Simulation summary

r2SCAN run on ScFe6P4 [P-6m2, no. 187] finished: shear modulus G = 103 GPa, E = 245 GPa, Poisson's ratio ν = 0.19, calculated density = 6.36 g/cm^3, bulk modulus of elasticity = 132 GPa, universal anisotropy factor AU = 0.01
r2SCAN run on CaRhIr [Imma, no. 74] finished: shear modulus G = 63.8 GPa, E = 169 GPa, Poisson's ratio ν = 0.32, calculated density = 10.5 g/cm^3, bulk modulus of elasticity = 158 GPa, universal anisotropy factor AU = 0.25